Calculated properties

| formula | theory | result |
|---|---|---|
| N hopping along Sn(for Si⁰)-Ge(for Si³⁺)-S(for O) at a rough Si(001)/SiO2 interface (entry 19: Si-Si 2.35 Å, Si-O-Si 140°) | PET-MAD (a learned potential) | formation energy relative to the atom in crystalline Si -0.212 eV; migration barrier 2.07 eV |
| P diffusion along the Si³⁺-Si³⁺-O path at the Si(001)/SiO<sub>2</sub> interface (model B, entry 50, Si-Si bond length 2.26 Å, Si-O-Si bond angle 151°) | PET-MAD (a learned potential) | formation energy relative to the atom in crystalline Si 4.18 eV; energy change in the hop -0.0137 eV |
| B hopping along Si²⁺-O-Ge(for Si³⁺) at a Si(001)/SiO2 interface, model B (across 19: Si-O-Si 148°) at -1.2% strain | PET-MAD (a learned potential) | formation energy relative to the atom in crystalline Si 2.35 eV; energy change in the hop -0.278 eV |
| Si hopping along Si¹⁺-C(for Si¹⁺)-O at a Si(110)/SiO2 interface, model D (entry 51: Si-Si 2.46 Å, Si-O-Si 149°) | PET-MAD (a learned potential) | formation energy relative to the atom in crystalline Si 0.729 eV; energy change in the hop -2.70 eV |
| Si hop via Si1+–O–Si4+ at the (110) Si/SiO<sub>2</sub> interface (model A, strain ε = -0.1%, across 8, θ_Si–O–Si = 135°) | PET-MAD (a learned potential) | formation energy relative to the atom in crystalline Si 2.57 eV; energy change in the hop 1.58 eV |
| interfacial Pb migration in Si(110)/SiO<sub>2</sub> at ε = +3.8% (model A, O–Si⁴⁺–O path around site 12, θ(Si–O–Si) = 131° and 129°) | r2SCAN (VASP, relaxed) | formation energy relative to the atom in crystalline Si 2.50 eV; energy change in the hop 0.519 eV |
| one Ge atom moving from O to O past Mg (in place of Si⁴⁺) at the interface between (111) silicon and SiO<sub>2</sub> (model A, Si-O-Si angles of 131° and 117° around site 8) | PET-MAD (a learned potential) | formation energy relative to the atom in crystalline Si -0.43 eV; migration barrier 0.471 eV |
| B diffusion along the Si³⁺-Si³⁺-O path at the Si(001)/SiO<sub>2</sub> interface (model B, entry 2, Si-Si bond length 2.26 Å, Si-O-Si bond angle 125°) | HSE06 | formation energy relative to the atom in crystalline Si 4.13 eV; energy change in the hop -2.57 eV; migration barrier 0.291 eV |
| Ge hopping along O-Ge(for Si⁴⁺)-O at a Si(001)/SiO2 interface, model A (around 1: Si-O-Si 118° and 132°) | PET-MAD (a learned potential) | formation energy relative to the atom in crystalline Si 3.08 eV; energy change in the hop -0.531 eV |
| Sb hopping along Si³⁺-O-Si⁴⁺ at a thick rough Si(001)/SiO2 interface, model E (across 7: Si-O-Si 129°) | HSE06 | formation energy relative to the atom in crystalline Si 2.46 eV; migration barrier 1.10 eV |
| Na hopping along Si²⁺-O-Si⁴⁺ at a Si(001)/SiO2 interface, model A (across 15: Si-O-Si 142°) | PET-MAD (a learned potential) | formation energy relative to the atom in crystalline Si -3.17 eV; migration barrier 1.22 eV |
| O hopping along O-Si⁴⁺-O in amorphous SiO2, model C (around 60: Si-O-Si 131° and 129°) | PET-MAD (a learned potential) | formation energy relative to the atom in crystalline Si 4.33 eV; migration barrier 2.26 eV |